Calculated properties

PBEsol + Boltzmann transport with a constant mean free path predicts that GeNb3S6 (P63/mcm, No. 193) (r2SCAN structure) (remark: the same calculation in r2SCAN missed its lab check; so anisotropic that a polycrystal's value can lie far from the mean) has a 295 K ordinary Hall coeff. (low field, B along a, − for electrons, + for holes) of 11.3 ×10⁻¹⁰ m³/C, an ordinary weak-field Hall coefficient at 295 K with the field along the c axis (negative for electron-like carriers) of 14.5 ×10⁻¹⁰ m³/C and an orientation-averaged normal Hall coefficient at 295 K (low field, negative for n-type conduction) of 12.4 ×10⁻¹⁰ m³/C.

transition-state theory on optB88-vdW//r2SCAN+rVV10 gives the reaction Hf(NMe2)4 → C8H23HfN4* + H* (by C-H scission; Hf(NMe2)4 = tetrakis(dimethylamido)hafnium) at a full inhibitor layer of 1,3-diisopropylimidazol-2-ylidene (bound by IiPr → C9H15N2* + ½ H2; 1.3 per nm²), less one molecule per cell, on bare (110) face of tungsten (1.48 nm² cell, gas at 10 Pa) (remark: not checked against measurements; an unconfirmed saddle; its electronic state is in doubt; with estimated vibrations) an Arrhenius activation energy at 250 °C, relative to the adsorbed state of 0.40 eV, a log10 of the rate constant from the adsorbed state in s⁻¹ at 250 °C of 9.3, a log10 of the rate constant of the reverse reaction in s⁻¹ at 250 °C of 3.2 and a log10 γ (γ = reaction probability per collision) at 250 °C of 0.0.

r2SCAN+rVV10 predicts that monoclinic P21/c ZrO2 with 3.12% cation-site Mg doping and 1.56% of O sites vacant for charge compensation (clamped to the polar phase's (001) plane at +1% biaxial strain, in its own lowest orientation, one quasi-random Zr31MgO63 cell) has a mean net Bader charge of Mg of 1.77 e, a mean net Bader charge of Zr of 2.68 e and a mean net Bader charge of O of -1.35 e.

optB88-vdW//r2SCAN+rVV10 predicts that the reaction GeCl4 → GeCl3* + Cl* (opening one of the surface's Si-O bonds) on dried amorphous SiO2, with strained, exposed Si and 1.4 free OH per nm² (1.45 nm² cell) (remark: r2SCAN+rVV10 missed its lab check on barriers; one patch of a glass that a learned potential made; the slab has a lower form) has a barrier height measured from the adsorbed state of 0.59 eV and a transition-state energy relative to the separated reactants of -0.15 eV.

ωB97M-V//ωB97X-D3(BJ) gives gaseous ZnMeCl (name: chloro(methyl)zinc) an ionization energy without geometry relaxation of 11.00 eV.

LAK on r2SCAN geometries predicts that a hydroxyl's H at interstitial H (charge -1; with two electrons trapped on metals) in amorphous InGaZnO4 quenched at 3 K/ps (remark: such values missed their lab check, which had only other elements; a learned potential made the glass; some sites may ionize in a larger cell; some sites aren't minima in HSE06; most sites include a lasting rearrangement of the glass; most sites are probably less stable than at charge +1) has a mean abs(C_Q) for ²H over the 4 sites whose O is coordinated to 1 In + 1 Ga of 0.270 MHz, a mean abs(C_Q) for ²H over the 3 sites whose O is coordinated to 1 In + 1 Zn of 0.272 MHz and a mean abs(C_Q) for ²H over the 3 sites whose O is coordinated to 1 In + 2 Zn of 0.209 MHz.

harmonic transition-state theory on r2SCAN+rVV10//rev-vdW-DF2 gives the surface dissociation step CoCl2* + * → CoCl* + Cl* on Co/Si-terminated CoSi(100) (remark: the same calculation in rev-vdW-DF2 missed its lab check on barriers; the energy of spin polarization is rev-vdW-DF2's; the slab's lower magnetic state isn't used) a lg(k_fwd/s⁻¹) at 200 °C of 4.9, a lg(k_fwd/s⁻¹) at 300 °C of 6.3, a lg(k_fwd/s⁻¹) at 400 °C of 7.3, a log10 of the reverse rate constant in s⁻¹ at 300 °C, per site at unit coverages of 11.0 and a log10 of the reactive sticking coefficient at 300 °C of 0.0.

harmonic transition-state theory on rev-vdW-DF2 gives the reaction Ta(N(CH3)2)(NH2)* → Ta(HN(CH3)2)(NH)* on N-terminated ε-TaN(10-11) (remark: this method missed its lab check on barriers) a lg(k_fwd/s⁻¹) at 200 °C of -2.2, a lg(k_fwd/s⁻¹) at 300 °C of 0.6, a lg(k_fwd/s⁻¹) at 400 °C of 2.6 and a log10(k_−1/s⁻¹), reverse step, T = 300 °C of 2.9.

HSE06 on r2SCAN geometries gives an O atom (bonded to 1 In and 2 Ga; 3.52 Å from the defect) at an O vacancy (charge +2; the missing O was bonded to 3 Ga; nearest metals Ga at 1.7 Å, Ga at 2.1 Å, Ga at 2.2 Å, Ga at 2.4 Å and Ga at 3.2 Å) in amorphous In-Ga oxide (In:Ga = 1:5) (remark: such values missed their lab check; a learned potential made the glass) a ¹⁷O QCC (C_Q) of -5.25 MHz.

HSE06 ΔSCF gives an O atom (bonded to 2 Al at 1.92 to 1.96 Å and 2 Hf at 2.03 to 2.75 Å; 0.1 Å into the orthorhombic HfO2 from the interface) in a stack of orthorhombic HfO2(100) on amorphous Al2O3 (remark: atoms' shifts narrowly missed their lab check; one small model of the interface) a ΔE_B(O 1s) relative to the average in the orthorhombic HfO2 interior of 0.09 eV.

r2SCAN gives Dy-doped tetragonal (P42/nmc) HfO2 with Dy on 6.25% of cation sites and compensating vacancies on 1.56% of O sites (stress-free, one quasi-random Hf30Dy2O63 cell) (remark: not checked against measurements; the tetragonal cell is distorted, and is tetragonal only on average; the atoms moved further after the cell was relaxed, which leaves some stress) an average ion-clamped dielectric constant ε_∞ of 4.65.

HISS predicts that an N dangling bond (backed by two Si) with added H near the interface of SiO2 on Si3N4 (6.0 Å into the amorphous Si3N4 from interface 2) (remark: one site in one model; a lower structure may be missing; not checked against measurements) has a DFT reaction energy of passivation against H2 molecules, E_F at mid-gap in amorphous Si3N4 (negative values exothermic) of -2.02 eV.

r2SCAN ΔSCF on r2SCAN+rVV10 geometries predicts that a Si atom (bonded to O and 3 C) of intact adsorbed SiMe3(OEt) on adsorbate-free Mo (110) facet (coverage 0.89 per nm²) (remark: not checked against measurements) has an initial-state part of the Si 2p3/2 shift (relative to Si bonded to O and 3 C in gaseous SiMe3(OEt), after adding the adsorbate-free surface's work function) of 1.96 eV.

HSE06 predicts that migration of the Mo interstitial in m-hafnia (path: the lowest for long-range travel along one line, charge +2) (remark: a rival form or path lies close; the supercell may bias an open shell's anisotropy; not checked against measurements) has a lowest eigenvalue of the saddle-point elastic dipole tensor relative to the orientation-averaged ground state (positive for lattice expansion) of -3.1 eV, a ΔP_2 (ΔP_1 ≤ ΔP_2 ≤ ΔP_3), principal values of the saddle-point elastic dipole minus the orientation-averaged ground-state dipole, positive = expansive of 9.9 eV and a ΔP_max, largest principal elastic dipole of the transition state after subtracting the orientation-averaged ground-state dipole (positive for dilatation of the crystal) of 32.5 eV.

HSE06 gives Ru on Sc's site in ScAl7N8 (Cm) (an ordered alloy) a nearest-neighbor Ru-N distance (charge state 0) of 1.99 Å, a displacement of Ru from the lattice site in charge state 0 of 0.17 Å, a nearest-neighbor Ru-N distance (charge state -1) of 2.06 Å, a displacement of Ru from the lattice site in charge state -1 of 0.24 Å, a nearest-neighbor Ru-N distance (charge state -2) of 2.13 Å and a displacement of Ru from the lattice site in charge state -2 of 0.34 Å.

rev-vdW-DF2 gives cyclo[CH2CH2CH2CHCH]* + * → cyclo[CH2CH2CHCHCH]* + H* on NiSi(111) (Ni/Si-terminated) (remark: not checked against measurements) an energy change of the surface reaction, each species adsorbed on its own of -0.59 eV.

r2SCAN+rVV10//PBE0-D3(BJ) predicts that the gas-phase reaction Pt(CH2CHCH2)2 → Pt + CH2CHCH2CH2CHCH2 (remark: the same calculation in ωB97M-V missed its lab check on main-group barriers; the saddle lies below the separated products; the products need a change of spin) has an enthalpy barrier at 298 K for one step of 212.3 kJ/mol.

scalar-relativistic Hartree-Fock gives an isolated neutral Ge–Hg atom pair (lowest electronic state found, relative to the separate atoms) (remark: not checked against measurements) an interaction energy at a separation of 0.35 Å of 8840.9 eV, an interaction energy at a separation of 0.4 Å of 6078.4 eV, an interaction energy at a separation of 0.45 Å of 4298.6 eV, an interaction energy at a separation of 0.5 Å of 3076.0 eV, an interaction energy at a separation of 0.6 Å of 1617.0 eV and an interaction energy at a separation of 0.7 Å of 912.7 eV.

ωB97M-V/SMD//B3LYP-D4 predicts that the second transition state in the aqueous cleavage of the Si-Si bond of SiH(SiH3)(OH)-SiH3 (a cluster model of silicon) by acid hydrolysis with H3O⁺ (3 further explicit waters, etchant at 1 mol/L, associative path; at this point: Si-Si breaks and 2 H transfers) has a WBI of the Si–Si bond to the leaving group of 0.27, an IAO net charge q(Si) of the central atom of 1.08 e and a leaving Si atom charge (IAO) of -0.19 e.

transition-state theory with Eckart tunneling on r2SCAN-D4//ωB97X-D3(BJ) predicts that the gas-phase abstraction Ru(chd)(CO)3 + CH3 → Ru(cyclo[CH2CHCHCHCHCH])(CO)3 + CH4 (chd: 1,3-cyclohexadiene) (remark: not checked against measurements) has a base-10 logarithm of the limiting high-pressure rate constant k_∞ in cm³ molecule⁻¹ s⁻¹ at 100 °C of -14.8, a base-10 logarithm of the limiting high-pressure rate constant k_∞ in cm³ molecule⁻¹ s⁻¹ at 200 °C of -14.4, a base-10 logarithm of the limiting high-pressure rate constant k_∞ in cm³ molecule⁻¹ s⁻¹ at 300 °C of -14.2 and a base-10 logarithm of the limiting high-pressure rate constant k_∞ in cm³ molecule⁻¹ s⁻¹ at 400 °C of -13.9.

B2GP-PLYP-D3(BJ)//ωB97X-D3(BJ) predicts that vapor-phase Ni(CO)2(PH3) splitting into neutral Ni(CO)2 and PH3 fragments (remark: not checked against measurements) has a ΔE_diss(0 K) of 1.47 eV.

scalar-relativistic MP2 predicts that an isolated pair of neutral Mg and Ca atoms (lowest electronic state found, spin-unrestricted) (remark: less sure, as one determinant describes the pair poorly; unlike r2SCAN's) has a number of excess majority-spin electrons at a distance of 2.6 Å of 0.00 and a number of excess majority-spin electrons at a distance of 2.8 Å of 0.00.

r2SCAN predicts that a Si interstitial in hafnium disilicide (Cmcm, No. 63) (remark: another form has nearly the same energy) has a point-defect relaxation volume from a 216-site supercell calculation of 16.5 Å3, a shortest defect–Si distance of 2.30 Å and a Bader charge on the Si point-defect atom of -0.24 e.

PBEsol on HSE06 geometries gives an O vacancy (charge +2; 1.2 Å into the amorphous Al2O3 from the interface; nearest its centre are O at 1.7 Å, Al at 1.9 Å and Al at 2.0 Å) in a stack of amorphous Al2O3 on amorphous SiO2 (remark: atoms' shifts narrowly missed their lab check; one small model of the interface; includes a wider rearrangement of the stack) a defect-induced initial-state Al 2p core-level shift for one atom 3.2 Å from the defect center of 1.30 eV, a defect-induced initial-state Si 2p core-level shift for one atom 3.3 Å from the defect center of 2.48 eV, a defect-induced initial-state O 1s core-level shift for one atom 3.4 Å from the defect center of 0.91 eV, a defect-induced initial-state Al 2p core-level shift for one atom 3.4 Å from the defect center of 0.77 eV and a defect-induced initial-state O 1s core-level shift for one atom 3.5 Å from the defect center of 1.24 eV.